DFT results

formula, system, method, remark, result
"amorphous multicomponent oxide with In, Ga and Zn cations in a mole ratio of 5:1:6", "In atom (bonded to 6 O; 3.80 Å from the defect) at an O vacancy with one H 3.3 Å away (charge -1; as H on metal; the missing O was bonded to 2 In and 2 Zn; the metals nearest to the vacant site are In at 1.6 Å, Zn at 1.8 Å, Zn at 2.0 Å, Zn at 2.3 Å and Zn at 3.6 Å)", r²SCAN, "not checked against measurements; a learned potential made the glass; it may ionize in a larger cell; metals trap two of the electrons, and in HSE06 such forms are almost never as stable as charge +1; without the cell's charged background, about 0.2 eV higher per unit of positive charge; with the core hole its sign may differ", initial-state In 1s core-level binding energy shift relative to the In average in the defect-free film -0.08 eV; initial-state In 1s core-level binding energy shift relative to the same atom in the defect-free structure -0.01 eV
non-crystalline In-Zn oxide of metal composition In:Zn = 2:1, "In atom (bonded to 5 O; 3.34 Å from the defect) at an O vacancy holding two H (charge 0; as two H on metals; the missing O was bonded to 3 In and 1 Zn; nearest metals In at 2.0 Å, In at 2.1 Å, In at 2.4 Å, Zn at 2.7 Å and In at 3.3 Å)", r²SCAN, not checked against measurements; a learned potential made the glass; with the core hole its sign may differ, initial-state In 1s core-level binding energy shift relative to the In average in the defect-free film 0.03 eV; initial-state In 1s core-level binding energy shift relative to the same atom in the defect-free structure 0.02 eV
"amorphous multicomponent oxide with In, Ga and Zn cations in a mole ratio of 3:2:1", "In atom (bonded to 5 O; 2.69 Å from the defect) at interstitial H (charge -1; as a hydroxyl; nearest metals In at 2.6 Å, Zn at 2.6 Å, In at 2.7 Å, Ga at 2.8 Å and Ga at 3.0 Å)", r²SCAN, "not checked against measurements; a learned potential made the glass; it may ionize in a larger cell; metals trap two of the electrons, and in HSE06 such forms are almost never as stable as charge +1; without the cell's charged background, about 0.2 eV higher per unit of positive charge; with the core hole its sign may differ", initial-state In 1s core-level binding energy shift relative to the In average in the defect-free film 0.00 eV; initial-state In 1s core-level binding energy shift relative to the same atom in the defect-free structure 0.17 eV
"amorphous multicomponent oxide with In, Ga and Zn cations in a mole ratio of 2:1:2", "In atom (with a share of the trapped electrons; neighbours O at 2.11, 2.23, 2.24, 2.25 and 2.41 Å; nearest metal In at 2.93 Å; 1.97 Å from the defect) at an O vacancy (charge 0; the missing O was bonded to 2 In and 1 Ga; nearest metals In at 1.5 Å, In at 2.0 Å, Ga at 2.1 Å, Ga at 3.2 Å and Zn at 3.4 Å)", r²SCAN, not checked against measurements; a learned potential made the glass; with the core hole its sign may differ, initial-state In 1s core-level binding energy shift relative to the In average in the defect-free film 0.00 eV; initial-state In 1s core-level binding energy shift relative to the same atom in the defect-free structure 0.36 eV
non-crystalline In-Zn oxide of metal composition In:Zn = 5:1, "In atom (bonded to 6 O; 3.65 Å from the defect) at an O vacancy holding two H (charge 0; as two H on metals; the missing O was bonded to 3 In; nearest metals In at 1.8 Å, In at 2.3 Å, In at 2.4 Å, In at 3.1 Å and In at 3.3 Å)", r²SCAN, not checked against measurements; a learned potential made the glass; with the core hole its sign may differ, initial-state In 1s core-level binding energy shift relative to the In average in the defect-free film -0.19 eV; initial-state In 1s core-level binding energy shift relative to the same atom in the defect-free structure -0.04 eV
non-crystalline In-Zn oxide of metal composition In:Zn = 1:3, "In atom (neighbours O at 2.05, 2.12, 2.14, 2.18 and 2.24 Å; nearest metal Zn at 2.93 Å), quenched structure 6, no defects", r²SCAN, not checked against measurements; a learned potential made the glass, initial-state In 1s core-level binding energy shift relative to the In average in the defect-free film -0.02 eV
"amorphous multicomponent oxide with In, Ga and Zn cations in a mole ratio of 3:1:1", "In atom (bonded to 5 O; 3.78 Å from the defect) at an O vacancy (charge +2; the missing O was bonded to 2 In and 1 Ga; nearest metals Ga at 2.1 Å, In at 2.2 Å, In at 2.3 Å, In at 3.1 Å and Zn at 3.4 Å)", r²SCAN, "not checked against measurements; a learned potential made the glass; without the cell's charged background, about 0.2 eV higher per unit of positive charge; with the core hole its sign may differ", initial-state In 1s core-level binding energy shift relative to the In average in the defect-free film -0.27 eV; initial-state In 1s core-level binding energy shift relative to the same atom in the defect-free structure -0.05 eV
non-crystalline In-Ga oxide of metal composition In:Ga = 2:1, "In atom (bonded to 6 O; 3.93 Å from the defect) at an O vacancy (charge +2; the missing O was bonded to 2 In and 1 Ga; nearest metals Ga at 2.0 Å, In at 2.2 Å, In at 2.6 Å, In at 3.0 Å and Ga at 3.4 Å)", r²SCAN, "not checked against measurements; a learned potential made the glass; without the cell's charged background, about 0.2 eV higher per unit of positive charge; with the core hole its sign may differ", initial-state In 1s core-level binding energy shift relative to the In average in the defect-free film 0.35 eV; initial-state In 1s core-level binding energy shift relative to the same atom in the defect-free structure -0.03 eV